First-principles data

formula; symmetry; theory; formation energy [eV per atom]
BaAgO2; Ama2, #40; DFT (r2SCAN); -1.57
K7Sr2P; P-3m1, #164; DFT (r2SCAN); -0.30
LiMg2Zr; Fm-3m; DFT (r2SCAN); 0.20
NaHTeO3; P-1, #2; hybrid DFT (HSE06); -1.20
UScB4; P6/mmm, #191; DFT (r2SCAN); -0.75
KMgCl3; Pm-3m; hybrid DFT (HSE06); -2.04
Tb2RhSi3; P6/mmm, #191; DFT (r2SCAN); -1.01
Rb2LiAlF6; Fm-3m, #225; DFT (r2SCAN); -3.45